Computed values

formula & case & method & remark & density of states at the Fermi level in cation plane 1 [per eV per cation] & density of states at the Fermi level in cation plane 2 [per eV per cation] & density of states at the Fermi level in cation plane 3 [per eV per cation] & density of states at the Fermi level in cation plane 4 [per eV per cation] & density of states at the Fermi level in cation plane 5 [per eV per cation] & density of states at the Fermi level in cation plane 6 [per eV per cation] \\
\hline
(0001)-oriented wurtzite-type AlN between Ru(0001) electrodes at zero bias & 8 cation planes thick, hcp Ru strained to fit the film, abrupt single-domain model, with 1/3 N added for each outermost cation at its top interface, polarized away from the top interface, planes counted from the interface that the polarization points away from & r²SCAN+rVV10 & not checked against measurements & 0.0081 & 0.00058 & 6.3e-05 & 1.2e-05 & 3.6e-05 & 0.00033 \\
short-circuited IrO$_2$(100)/Pca2_1-Hf$_{0.5}$Zr$_{0.5}$O$_2$(001)/IrO$_2$(100) heterostructure with each electrode terminated by its O plane & 8 cation planes thick, ordered alloy, rutile IrO2 strained to fit the film, abrupt single-domain model, polarization counted from cubic fluorite, with 1/2 O added and 1/2 H added for each outermost cation at its top interface, polarized away from the top interface, planes counted from the interface that the polarization points away from & r²SCAN+rVV10 & not checked against measurements & 0.036 & 0.0026 & 0.00022 & 2.1e-05 & 1.6e-05 & 0.00016 \\
shorted MIM capacitor with a wurtzite Al$_{0.67}$Sc$_{0.33}$N(0001) dielectric and Al(111) electrodes & 8 cation planes thick, ordered alloy with zigzag chains of the rarer cation, fcc Al strained to fit the film, abrupt single-domain model, polarized from bottom to top, with one N vacancy in the layer of cation plane 7 from the bottom, one per 55 Å², neutral cell, planes counted from the interface that the polarization points away from & r²SCAN+rVV10 & not checked against measurements; an electrode reconstructed & 0.039 & 0.0046 & 0.00085 & 0.00025 & 0.00043 & 0.0018 \\